Task: estimate the rSCAN result for orthorhombic SnSi5C2 in Amm2.
Answer: enthalpy of formation 0.4 eV per atom

Q: What does DFT-PBEsol give for monoclinic Hg3ZnSe3Te in Pm?
A: The enthalpy of formation is -0.3 eV per atom.

Task: estimate the SCAN+rVV10 result for tetragonal Ag2CuRu in P4mm.
Answer: enthalpy of formation 0.3 eV per atom

Task: estimate the DFT-PBEsol result for monoclinic MgGeO3 (magnesium metagermanate) in C2/m.
Answer: enthalpy of formation -2.2 eV per atom
Measurements on MgGeO3 (phase not stated) find a formation enthalpy of -1208.3 kJ/mol (298 K).

Q: What does DFT-PBEsol give for trigonal ZrNb3Al2C2 in P3m1?
A: The enthalpy of formation is -0.6 eV per atom.

Task: estimate the r2SCAN+D3(BJ)-ATM+SOC result for orthorhombic Fr2Se3 in Cmc21.
Answer: enthalpy of formation -1.0 eV per atom

Q: What does DFT-PBEsol give for orthorhombic Ti3VNiZn in Imm2?
A: The enthalpy of formation is -0.2 eV per atom.

Task: estimate the hybrid DFT (HSE06) result for rhombohedral AuCrO2 in R-3m (remark: not the ground state).
Answer: enthalpy of formation -1.5 eV per atom

Task: estimate the SevenNet-0 (machine-learned potential) result for Ag4I3Br in I-42m.
Answer: enthalpy of formation -0.4 eV per atom

Q: What does DFT (LDA) give for AgAlSnTe4 in I-4?
A: The enthalpy of formation is -0.2 eV per atom.

Q: What does BEEF-vdW give for rhombohedral MgHg3S2Se2 in R-3m (remark: doubtful: it includes the strain energy of another functional's geometry)?
A: The enthalpy of formation is -0.3 eV per atom.

Q: What does DFT (LDA) give for tetragonal LaAgMgGa4 in P4/mmm?
A: The enthalpy of formation is -0.3 eV per atom.

Task: estimate the DFT (r2SCAN) result for HfCu4Ga in F-43m.
Answer: enthalpy of formation -0.1 eV per atom

Q: What does DFT-PBEsol give for rhombohedral ScNaSSe in R3m?
A: The enthalpy of formation is -1.6 eV per atom.

Task: estimate the hybrid DFT (HSE06) result for tetragonal NbTi2Ru3 in P4/mmm.
Answer: enthalpy of formation -0.8 eV per atom

Q: What does vdW-DF3-opt1 give for tetragonal Ru4Zn2SnGe in P4/mmm (remark: doubtful: it includes the strain energy of another functional's geometry)?
A: The enthalpy of formation is -0.1 eV per atom.

Task: estimate the RPA@r2SCAN result for Nb3Ru in Immm.
Answer: enthalpy of formation -0.2 eV per atom

Q: What does PET-MAD-S 1.6 (machine-learned potential) give for CaHgCl2 in R-3m?
A: The enthalpy of formation is -2.0 eV per atom.

Task: estimate the r2SCAN-L result for trigonal ZrTiN2 in P-3m1.
Answer: enthalpy of formation -1.7 eV per atom

Task: estimate the MACE-MPA-0 (machine-learned potential) result for tetragonal Au4GaAl3 in P4/mmm.
Answer: enthalpy of formation -0.2 eV per atom

Task: estimate the DFT (LDA) result for orthorhombic V3GaN in Cmcm (remark: doubtful: it includes the strain energy of another functional's geometry).
Answer: enthalpy of formation -0.9 eV per atom

Q: What does hybrid DFT (HSE06) give for cubic Mg2NiCu in Fm-3m?
A: The enthalpy of formation is -0.1 eV per atom.

Task: estimate the DFT (LDA) result for trigonal Cd3MgSe2Te2 in P3m1.
Answer: enthalpy of formation -0.5 eV per atom

Task: estimate the DFT (r2SCAN) result for tetragonal InB3Sb4 in P-4m2.
Answer: enthalpy of formation 0.4 eV per atom